## AgO6PSc2 (P21)
r2SCAN+rVV10 results
theoretical minimum direct band gap: 2.79 eV

## CuP2 (P21/c)
HSE06 hybrid DFT results
theoretical minimum direct band gap: 1.55 eV

## AlCuInTe4 (C2221)
r2SCAN+rVV10 results
theoretical minimum direct band gap: 0.19 eV

## Au3FSe (R3m)
r2SCAN+rVV10 results
theoretical minimum direct band gap: 0.73 eV

## Ge2K2LiRbSi2 (Pnma)
HSE06 hybrid DFT results
theoretical minimum direct band gap: 2.06 eV
theoretical band gap including spin-orbit coupling: 2.00 eV

## K2Na7Sb3 (P-3m1)
HSEsol results
theoretical minimum direct band gap: 1.30 eV
theoretical band gap including spin-orbit coupling: 1.11 eV
mass per unit volume: 3.07 g/cm3
energy relative to the most stable decomposition products: 7 meV/atom

## O4RuY (P2/c)
r2SCAN+rVV10 results
theoretical minimum direct band gap: 1.20 eV

## N5TaW2 (P31m)
r2SCAN meta-GGA results
theoretical minimum direct band gap: 1.21 eV

## InLaN5Sc3 (P3)
r2SCAN meta-GGA results
theoretical minimum direct band gap: 0.73 eV

## LuAlB2O6 (C2/c)
r2SCAN meta-GGA results
theoretical minimum direct band gap: 6.85 eV

## BrF5 (Cmc21)
HSE06 hybrid DFT results
theoretical minimum direct band gap: 5.40 eV

## O4RuTi (P4/mmm)
r2SCAN meta-GGA results
theoretical minimum direct band gap: 0.62 eV

## Al3HO5 (Cc)
HSE06 hybrid DFT results
theoretical minimum direct band gap: 7.88 eV

## AgBI4 (P-42c)
HSE06 hybrid DFT results
theoretical minimum direct band gap: 3.81 eV

## In2Te5V2 (P63mc)
r2SCAN+rVV10 results
theoretical minimum direct band gap: 0.31 eV

## Cr2Se2S (Pna21)
HSE06 hybrid DFT results
theoretical minimum direct band gap: 0.87 eV

## In4C3PH11F12 (Cm)
HSE06 hybrid DFT results
theoretical minimum direct band gap: 3.98 eV
theoretical band gap including spin-orbit coupling: 3.75 eV

## B21C2 (C2/m)
r2SCAN meta-GGA results
theoretical minimum direct band gap: 1.36 eV

## Br2Sr (Pbca)
HSE06 hybrid DFT results
theoretical minimum direct band gap: 5.72 eV

## K3MoO5 (I4/m)
HSE06 hybrid DFT results
theoretical minimum direct band gap: 3.31 eV

## Y2MnFeO6 (P21/c)
HSE06 hybrid DFT results
theoretical minimum direct band gap: 2.23 eV
theoretical band gap including spin-orbit coupling: 2.21 eV

## Au4BiCs4In (I-4)
HSEsol results
theoretical minimum direct band gap: 0.62 eV
theoretical band gap including spin-orbit coupling: 0.10 eV
mass per unit volume: 6.96 g/cm3
energy relative to the most stable decomposition products: 137 meV/atom

## K3V2O6 (Cmmm)
HSE06 hybrid DFT results
theoretical minimum direct band gap: 2.36 eV
mass per unit volume: 3.35 g/cm3

## BaMg2Sb2 (P-3m1)
HSEsol results
theoretical minimum direct band gap: 2.16 eV
theoretical band gap including spin-orbit coupling: 1.08 eV
mass per unit volume: 4.51 g/cm3
energy relative to the most stable decomposition products: -111 meV/atom
lab value: density 4.47 g/cm³ (Al2CaSi2 type, X-ray density)

## Fe3TaSe5 (Pc)
r2SCAN+rVV10 results
theoretical minimum direct band gap: 0.60 eV

## CdHfLi2MgO5 (C2)
HSE06 hybrid DFT results
theoretical minimum direct band gap: 4.89 eV
theoretical band gap including spin-orbit coupling: 4.87 eV

## SrLaFe3O7 (P21)
HSE06 hybrid DFT results
theoretical minimum direct band gap: 4.27 eV
mass per unit volume: 4.76 g/cm3

## GaN5Si3 (P21)
r2SCAN meta-GGA results
theoretical minimum direct band gap: 4.39 eV

## N4Si2Zr (P-3m1)
HSE06 hybrid DFT results
theoretical minimum direct band gap: 2.33 eV

## AgAlTe4Zn2 (I-42m)
HSE06 hybrid DFT results
theoretical minimum direct band gap: 2.08 eV

## Cs2Fe2GaO6Rb (P21)
HSE06 hybrid DFT results
theoretical minimum direct band gap: 4.51 eV

## F6In2Si (Fm-3m)
HSE06 hybrid DFT results
theoretical minimum direct band gap: 4.58 eV